Crystal & Case & Method & WF after adsorption [eV] \\
\hline
bare Cu(100) surface & intact adsorbed NH3, at a coverage of 0.99/nm² & r2SCAN on r2SCAN+rVV10 geometries & 3.73 \\